Simulation summary

amorphous InGaZnO$_{4}$ cooled from the melt at 3 K/ps, Zn atom (with a share of the trapped electrons; neighbours O at 1.95, 1.96 and 2.10 Å; nearest metal In at 2.49 Å; 3.08 Å from the defect) at interstitial H (charge -1; as a hydroxyl; nearest metals Ga at 2.3 Å, Zn at 2.5 Å, Zn at 2.6 Å, In at 3.0 Å and Zn at 3.1 Å) / HSE06 on r2SCAN geometries (remark: such values missed their lab check; a learned potential made the glass; it may ionize in a larger cell; metals trap two of the electrons, and in HSE06 such forms are almost never as stable as charge +1) / electric quadrupole interaction constant C_Q(⁶⁷Zn) 22.6 MHz / EFG asymmetry parameter η 0.61